First-principles data

Compound  Symmetry  Case  Method  Remark  Result
GeS4Se4SiSn2  C2  -  r²SCAN  -  hole effective mass mh* harmonically averaged over directions 0.857 mₑ
Cl3KPb  Pm-3m  -  PBEsol  -  hole effective mass mh* harmonically averaged over directions 0.172 mₑ; GH 8.73 GPa; VRH-averaged elastic modulus E 23.44 GPa; single-crystal elastic constant C11 59.90 GPa; single-crystal elastic constant C12 7.33 GPa; single-crystal elastic constant C44 3.24 GPa
Cd3Ga2O8Sn  Cm  -  LDA  doubtful  hole effective mass mh* harmonically averaged over directions 1.773 mₑ
AlGaSb2  Cm  ε_[001] = -1.6%, uniaxial  LDA  doubtful: the gap is so narrow that the bands may be inverted  hole effective mass mh* harmonically averaged over directions 0.130 mₑ
alpha-Ge3N4  -  -2.4% biaxial strain in (0001), no Poisson relaxation  PBEsol  doubtful  hole effective mass mh* harmonically averaged over directions 1.431 mₑ
HfZrGe2O8  I-4  -  PBEsol  doubtful  hole effective mass mh* harmonically averaged over directions 1.380 mₑ
Al3As2In2P3  R3m  +2.4% biaxial strain in (0001), no Poisson relaxation  SCAN  -  hole effective mass mh* harmonically averaged over directions 0.249 mₑ
AlAs3GaIn  Cm  -  PBE  -  hole effective mass mh* harmonically averaged over directions 0.067 mₑ
Nb2NiO8Sn  C2/m  -  LDA  doubtful  hole effective mass mh* harmonically averaged over directions 6.223 mₑ
AlN3ScY  P3m1  -  WC  -  hole effective mass mh* harmonically averaged over directions 0.422 mₑ
Cl3Sc  R-3  -  LDA  -  hole effective mass mh* harmonically averaged over directions 1.031 mₑ
YInAlGaO6  R3  +1% biaxial strain in the (0001) plane  r²SCAN  doubtful  hole effective mass mh* harmonically averaged over directions 2.071 mₑ
GeSi5  P3m1  ε_[0001] = +2%, uniaxial  GFN1-xTB (tight binding)  -  hole effective mass mh* harmonically averaged over directions 0.288 mₑ; E(ε) − E(0) 3.710 meV atom⁻¹; uniaxial tensile stress (negative in compression) 2.652 GPa
AlN4Sc3  P-43m  uniaxially strained by +1.5% along [110], zero transverse strain  GLLB-SC  -  hole effective mass mh* harmonically averaged over directions 2.721 mₑ
AsB2Sb  R3m  -  r²SCAN  -  hole effective mass mh* harmonically averaged over directions 0.210 mₑ
CuH2KO2  C2  -  PBE+U+D3(BJ)  doubtful  hole effective mass mh* harmonically averaged over directions 4.359 mₑ
Cu2GaInS4  I-4  -  PBE  -  hole effective mass mh* harmonically averaged over directions 0.225 mₑ
AlGaInN3  P3m1  -  rSCAN  -  hole effective mass mh* harmonically averaged over directions 0.608 mₑ
Ag3VO4  C2/c  +1.5% biaxial strain in the (001) plane  r²SCAN  -  hole effective mass mh* harmonically averaged over directions 1.250 mₑ; E(ε) − E(0) 0.930 meV atom⁻¹; avg. in-plane stress (+ = tension) 0.837 GPa
InAlP2  P3m1  -  LDA  -  hole effective mass mh* harmonically averaged over directions 0.297 mₑ; GH 39.35 GPa; VRH-averaged elastic modulus E 101.2 GPa; single-crystal elastic constant C11 134.9 GPa; single-crystal elastic constant C12 55.37 GPa
AlLu4NbO10  Cc  +1.5% (001) biaxial strain  r²SCAN+D3(BJ)  doubtful  hole effective mass mh* harmonically averaged over directions 3.642 mₑ
S8Se2Sn4Zr  P3m1  -  WC  -  hole effective mass mh* harmonically averaged over directions 0.557 mₑ
As4Ga5InP2  Pm  -  PBEsol  -  hole effective mass mh* harmonically averaged over directions 0.097 mₑ
Ge3N8Si2Ti  Pm  -  LDA  -  hole effective mass mh* harmonically averaged over directions 1.161 mₑ